DFT results

When a complex of a substitutional zinc dopant and a copper interstitial defect in Si-I (charge 0, spin 1/2, about Cs symmetry, nucleus: Si with 3 Si at 2.34 to 2.36 Å, 1 Cu at 2.53 Å and 1 Zn at 2.55 Å, with the most spin, mean of 2 alike) is calculated with r2SCAN on HSE06 geometries (remark: the isotropic part lacks core polarization), the ²⁹Si Fermi contact term is -62.7 MHz and the ²⁹Si anisotropic hyperfine parameter b (with A∥ = a + 2b) is -18.6 MHz. When oxygen vacancy (V_O) close to the interface between amorphous HfO₂ and amorphous InGa₃Zn₂O₈ (1.0 Å into the amorphous HfO2 from interface 1, total charge 0, reaction: the O vacancy + H2 → 2 H on its cations) is calculated with r2SCAN meta-GGA (remark: one path at one site in one model; the H2 is bound to the site; not checked against measurements), the reverse energy barrier is 1.55 eV. When gaseous SiCl3(SH) (name: trichloro(sulfanyl)silane) is calculated with ωB97M-V//ωB97X-D3(BJ), the contribution of chlorine 3p atomic orbitals to the molecular orbital holding the excess electron in the relaxed anion is 36 %, the contribution of silicon 3s atomic orbitals to the molecular orbital holding the excess electron in the relaxed anion is 28 %, the contribution of silicon 3p atomic orbitals to the molecular orbital holding the excess electron in the relaxed anion is 24 %, the contribution of sulfur 3p atomic orbitals to the molecular orbital holding the excess electron in the relaxed anion is 6 %, the fraction of the relaxed anion's excess-electron orbital outside the occupied free-atom shells is 5 % and the r_rms of the extra electron's orbital in the relaxed anion is 2.1 Å. We ran HSE06 on r2SCAN geometries on an O atom (neighbours Zn at 1.93 Å (which has 4 O), In at 2.19 Å (4 O), In at 2.31 Å (6 O), In at 2.36 Å (7 O); 3.24 Å from the defect) at interstitial H (charge -1; as H on metal; nearest metals In at 1.8 Å, Zn at 2.3 Å, Zn at 2.7 Å, Zn at 2.9 Å and Zn at 3.0 Å) in amorphous In-Zn-O with In:Zn = 1:1 (remark: such values missed their lab check; a learned potential made the glass; usually not the lowest form at this charge; includes a lasting rearrangement of the glass) and found that its ¹⁷O quadrupolar coupling constant C_Q is 3.50 MHz and its asymmetry parameter η of the electric field gradient tensor is 0.21. We ran HSE06 on r2SCAN geometries on the shifted antiphase boundary on (110) in CdS (F-43m) (after sliding sideways from the ideal structure) (remark: not checked against measurements) and found that its fault energy per unit area is 335 mJ/m². We ran r2SCAN+rVV10 on a free-standing (011) slab of antipolar orthorhombic (Pbca) HfO₂ with 12 cation layers (indexed on a 10.0 × 5.2 × 5.0 Å cell, bare) (remark: not checked against measurements) and found that its average metal–oxygen bond distance for surface O bonded to 2 cations is 2.00 Å, its average q_Bader of surface O bound to 2 cations is -1.26 e, its average metal–oxygen bond distance for surface O bonded to 3 cations is 2.13 Å and its average q_Bader of surface O bound to 3 cations is -1.32 e. When cleavage of the NF–O bond in gas-phase FNO is calculated with PBE0-D3(BJ)//ωB97X-D3(BJ) (remark: not checked against measurements), the energy required to break the bond at T = 0 K is 5.61 eV. We ran r2SCAN+rVV10 on free-standing 2H-MoTe₂ monolayer with an Ti interstitial inside the layer (remark: not checked against measurements) and found that its charge-neutral formation energy, hcp Ti reference is 0.44 eV. We ran a mean-field microkinetic model on RPBE//rev-vdW-DF2 (worse than guessing on published processes) on the MoCl₅/CH₃CH(CH₃)OH thermal ALD process for Mo on Mo(110) (doses: 10 Pa for 2 s then 100 Pa for 10 s, with 5 s purges) (remark: this model missed its lab check; etching; that may be false, as this functional puts deposition too far uphill; etching may be this functional's error) and found that its net growth per cycle of molybdenum at a deposition temperature of 400 °C is -0.32 atoms/nm². We ran transition-state theory on optB88-vdW//r2SCAN+rVV10 on the reaction O-[C3H9Si]* + AlMe3 → O-AlMe2* + [C3H9Si]Me (AlMe3 = trimethylaluminium) at a full inhibitor layer of (dimethylamino)trimethylsilane (bound by SiMe3(NMe2) + H* → SiC3H9* + C2H7N; 2.8 per nm²) on a-SiO₂ with an OH site density of 4.1 sites/nm² (1.45 nm² cell, gas at 10 Pa) (remark: not checked against measurements; one patch of a glass that a learned potential made; the slab has a lower form; with estimated vibrations) and found that its base-10 logarithm of the per-site net rate in s⁻¹ at 150 °C, assuming no competing reactions is -16.6, its base-10 logarithm of the per-site net rate in s⁻¹ at 250 °C, assuming no competing reactions is -14.1 and its base-10 logarithm of the per-site net rate in s⁻¹ at 350 °C, assuming no competing reactions is -12.3. We ran LC-ωPBE-D3(BJ)/SMD//B3LYP-D4 on the aqueous cleavage of the Si-N bond of SiF3-NHSiH3 (a cluster model of silicon nitride) by HF with H3PO4 (3 further explicit waters, etchant at 1 mol/L, its parts already together, associative path) (remark: this method missed its lab check; no saddle was found, so a constrained structure stands in for it) and found that its fourth transition-state free energy with respect to infinitely separated reactants (silicon–nitrogen bond cleavage, 25 °C) is -6.5 kJ mol⁻¹. We ran r2SCAN meta-GGA on Ag substituting for Ru at the I1 intrinsic stacking fault on (0001) in Ru (P6₃/mmc, hexagonal) (remark: not checked against measurements; the reference site may not be converged) and found that its E_seg at the site nearest the fault plane, negative for binding is -0.463 eV.